First-principles data

NiZn<sub>2</sub>ScB [P4/mmm, tetragonal] was studied in HSE06 (remark: without LO-TO splitting), where its highest optical phonon frequency at Γ equals 634 1/cm.
Within PBEsol, CuHg2BS4 [I-4] (+1.5% uniaxial strain along [100], other dimensions held) (remark: without LO-TO splitting) is found to have a highest optical phonon frequency at Γ of 601 1/cm.
AlCuMo [Imma, orthorhombic] was studied in PBEsol, where its bulk modulus B equals 197 GPa.
Within HSE06+D3(BJ), Nb3VS10 [Pm] is found to have a calculated E<sub>g</sub> of 0.93 eV.
Within PBEsol, SnAlMg<sub>2</sub> [I4/mmm, tetragonal] is found to have a DOS within ~0.2 eV of E<sub>F</sub> of 0.398 states/eV per atom, an avg. Fermi velocity v<sub>F</sub> of 12.20 10⁵ m/s, a G<sub>VRH</sub> of 19.96 GPa, a Hill-averaged Young's modulus of 53.02 GPa, a C<sub>11</sub> of 70.83 GPa and a C<sub>12</sub> of 37.93 GPa.
Zn<sub>6</sub>S<sub>3</sub>Se<sub>2</sub>Te [P-4m2, tetragonal] was studied in PET-OMat-S (machine-learned potential) (remark: without LO-TO splitting), where its highest optical phonon frequency at Γ equals 300 1/cm.
Within HSE12s, Al<sub>5</sub>Cu [C2/m, monoclinic] is found to have a calculated E<sub>g</sub> of 0.00 eV.
Within r2SCAN, Co<sub>2</sub>CaGe<sub>2</sub> [I4/mmm, tetragonal] is found to have a ρλ figure of merit for c-axis transport of 14.06 10⁻¹⁶ Ω m².
Within HSE12+SOC, Mo<sub>5</sub>Nb<sub>2</sub>Ta [I4/mmm, tetragonal] (under biaxial strain of -1.5% in the (001) plane) is found to have an average volume per atom of 15.8 Å^3/atom.
MoTaNb<sub>2</sub> [C2/m, monoclinic] was studied in HSE06, where its calculated E<sub>g</sub> equals 0.00 eV.
Within PBEsol, In<sub>2</sub>YRbF<sub>6</sub> [R3, rhombohedral] (pressure: 1.5 GPa) is found to have an average volume per atom of 18.9 Å^3/atom.
Within LDA+U, YGeTe3 [P-31m] is found to have a harmonic mean of the directional hole effective masses of 0.429 mₑ.
ZnW<sub>3</sub> [Pm-3n, cubic] was studied in PBEsol, where its bulk resistivity at room temperature equals 55.8 μΩ cm.
InZn<sub>3</sub>LaBa [P3m1, trigonal] was studied in HSE12, where its polycrystalline transverse sound velocity equals 1.760 km s⁻¹ and its Debye temperature from elastic wave velocities equals 193.0 K.
3R-MoSSe [R3m] (at 4 GPa) was studied in GFN1-xTB (tight binding) (remark: doubtful: it relaxed to a cell whose proportions differ from the given one's by over 8%), where its average volume per atom equals 17.6 Å^3/atom.
PtTeF<sub>2</sub> [P2<sub>1</sub>/m, monoclinic] was studied in rVV10 (remark: without LO-TO splitting), where its highest optical phonon frequency at Γ equals 355 1/cm.
Within TASK, Rb<sub>3</sub>At<sub>2</sub>IBr<sub>3</sub>Cl<sub>3</sub> [Cm, monoclinic] is found to have a m<sub>e</sub>* of 2.97 mₑ.
AlBN2 [Cm] was studied in HSE06+BSE, where its exciton binding energy (lowest direct state) equals 0.588 eV and its index of refraction at 589 nm (excitons included) equals 2.297.
Within r²SCAN+rVV10, WSeTe [P-3m1, trigonal] is found to have a calculated E<sub>g</sub> of 0.00 eV.
Within r2SCAN, Al<sub>4</sub>Ir<sub>6</sub>VTa [I4/mmm, tetragonal] is found to have a DOS within ~0.4 eV of E<sub>F</sub> of 0.351 states/eV per atom.
Na3TeO3F3 [R3] (at 12 GPa) was studied in r2SCAN, where its lowest zone-center optical phonon frequency (negative if imaginary) equals 152.9 1/cm.
Within PBEsol, Cd<sub>3</sub>ZnZr<sub>2</sub>Y<sub>2</sub> [I4mm, tetragonal] is found to have a formation energy of -0.22 eV per atom.
BePb4S5 [R-3m] was studied in HSE06, where its average volume per atom equals 23.4 Å^3/atom.
PbZn4SSe4 [I-4m2] was studied in WC, where its m<sub>e</sub>* equals 0.51 mₑ.
Hf2TiTe6 [P-3m1] (-2% biaxial strain in the (0001) plane) was studied in rVV10, where its lowest zone-center optical phonon frequency (negative if imaginary) equals 19.08 1/cm.
Y6InBiO2 [Fm-3m] was studied in HSE12, where its DOS within ~0.4 eV of E<sub>F</sub> equals 0.690 states/eV per atom.
Within HSE06, Sn<sub>2</sub>Cu<sub>2</sub>PdAg<sub>3</sub> [Amm2, orthorhombic] is found to have an average volume per atom of 17.0 Å^3/atom.
Hf2RuRh [Fm-3m] was studied in SevenNet-l3i5 (machine-learned potential) (remark: without LO-TO splitting), where its highest optical phonon frequency at Γ equals 103 1/cm.
KSnFI2 [P21/m] (+3% biaxial strain in the (001) plane) was studied in HSE06+D3(BJ), where its lowest zone-center optical phonon frequency (negative if imaginary) equals 38.18 1/cm.
Within r2SCAN, In<sub>2</sub>NaKI<sub>2</sub>Br<sub>2</sub> [P2/m, monoclinic] (remark: doubtful) is found to have a m<sub>e</sub>* of 0.44 mₑ.
Within r²SCAN+rVV10, L10 PdAg (m/n superlattice, m = 1, n = 1) is found to have a calculated E<sub>g</sub> of 0.00 eV.
Within r2SCAN, NiAs-type aluminum phosphide [P6<sub>3</sub>/mmc, hexagonal] (pressure: 2 GPa) is found to have a volume change of -1.671 %.